Crystal  Case  Theory  Remark  Result
Ge dangling bond (backed by three O) with added O near the interface of GeO2 on Ge(001)  at a depth of 3.6 Å in amorphous GeO2 from interface 2  HISS  one site in one model; the site was built around H, so may be tight; a lower structure may be missing; the passivant also bonds to other atoms; not checked against measurements  binding energy (positive if bound) relative to a free O atom (charge +1 before and after) 5.34 eV; binding energy (positive if bound) relative to a free O atom (Fermi level at the VBM of Ge) 5.34 eV
Si dangling bond (backed by two O and one Si) with added O near the interface of SiO2 on Si(001) (model 2)  at a depth of 0.9 Å in amorphous SiO2 from interface 1  HSE06  one site in one model; the defect moves or rebonds away from this site; the site was built around H, so may be tight; a lower structure may be missing; the passivant also bonds to other atoms; not checked against measurements  binding energy (positive if bound) relative to a free O atom (charge +1 before and after) 5.48 eV; binding energy (positive if bound) relative to a free O atom (Fermi level at the VBM of Si) 5.48 eV; binding energy (positive if bound) relative to a free O atom (Fermi level at mid-gap of Si) 5.48 eV; binding energy (positive if bound) relative to a free O atom (Fermi level at the CBM of Si) 6.22 eV
V_N+O near the SiO2-on-Si3N4 interface  at a depth of 1.1 Å in amorphous SiO2 from interface 1  HSE06  one site in one model; the defect moves or rebonds away from this site; its rebonding leaves an atom further out short of a bond; not checked against measurements  binding energy (positive if bound) relative to a free O atom (charge +1 before and after) 6.77 eV; binding energy (positive if bound) relative to a free O atom (charge 0 before and after) 6.32 eV; binding energy (positive if bound) relative to a free O atom (charge -1 before and after) 6.58 eV; binding energy (positive if bound) relative to a free O atom (Fermi level at the VBM of amorphous Si3N4) 6.77 eV; binding energy (positive if bound) relative to a free O atom (Fermi level at mid-gap of amorphous Si3N4) 6.54 eV; binding energy (positive if bound) relative to a free O atom (Fermi level at the CBM of amorphous Si3N4) 6.58 eV